formula  space group  functional  result
RhPt₅Zn₆  P2/m  DFT (r2SCAN)  Rh 4d partial density of states at the Fermi level per eV per Rh atom 0.48; Pt 5d partial density of states at the Fermi level per eV per Pt atom 0.19; Zn 3d partial density of states at the Fermi level per eV per Zn atom 0.010
ScTaB4  Immm  DFT (r2SCAN)  shortest B–B distance 1.77 angstrom; dNN(Sc–B) 2.45 angstrom; dNN(Ta–B) 2.46 angstrom
Ba₃NpPu₂O₉  P3̄m1  r²SCAN+U  highest spin moment in any atom-centred sphere 3.55 μ_B
C₁₄H₁₆CuN₂O₆  P2₁/c  r²SCAN+rVV10 shifted to the HSE06 gap  refractive index for 589 nm light polarised parallel to the b-axis 1.61; 589 nm refractive index along an indicatrix axis inclined at 25° to a 1.70; 589 nm refractive index for polarization 62° off the c-axis 1.76
RaLa₂ZnO₅  I4/mcm  DFT (r2SCAN)  avg. Bader charge (Ra) 1.59 e; avg. Bader charge (La) 2.08 e; avg. Bader charge (Zn) 1.19 e; avg. Bader charge (O) -1.39 e
GdScS₃  Pnma  DFT (r2SCAN)  principal EFG component Vzz at the Gd site -13.8 ×10²¹ V/m²; (Vxx − Vyy)/Vzz at the Gd site 0.57; modulus of the gadolinium nuclear quadrupole coupling e²Qq/h 422 MHz; highest nuclear quadrupole resonance frequency of gadolinium 222 MHz; principal EFG component Vzz at the Sc site 1.27 ×10²¹ V/m²; (Vxx − Vyy)/Vzz at the Sc site 0.94
Sn2SeS  Pmn21  r²SCAN+rVV10  C44 23.3 GPa; C55 36.7 GPa; C66 23.1 GPa
Na2ScSbSe4  P2/m  r²SCAN+rVV10  dNN(Sc–Se) 2.73 angstrom; dNN(Sb–Se) 2.84 angstrom; dNN(Na–Se) 2.94 angstrom